First-principles data

monoclinic HfO2 (P21/c), Sn on Hf's site next to a vacancy of O, on the O site with 3 Hf neighbours at a mean 2.08 Å, net spin 0 μB at charge +2 and 1 μB at charge +1, in a metastable form at charge +2 by r2SCAN + one-dimensional multiphonon theory with HSE06 coupling (remark: one charge is never the lowest (negative U); the host also self-traps holes; such values missed their lab check badly, and real capture can be far faster) → direct multiphonon capture cross-section at 300 K (hole capture at charge +1) 3.3e-21 cm²
4H-carborundum, Ca_{Si}, at a cubic (k) Si lattice site, total spin moment 1 μB in the -1 charge state and 0 μB in the -2 charge state by HISS + one-dimensional multiphonon theory with HSE06 coupling (remark: from an extrapolated curve; other routes probably dominate; depends on where the coupling is taken; such values missed their lab check badly, and real capture can be far faster) → direct multiphonon capture cross-section at 300 K (hole capture at charge -2) 3e-19 cm²
wurtzite gallium mononitride (P6_3mc, no. 186), Li_{Ga}-H_{i} pair, total magnetic moment 2 μB for q = +1 and 1 μB for q = 0 by HISS + one-dimensional multiphonon theory with HSE06 coupling (remark: such values missed their lab check badly, and real capture can be far faster) → direct multiphonon capture cross-section at 300 K (hole capture at charge 0) 9.2e-15 cm²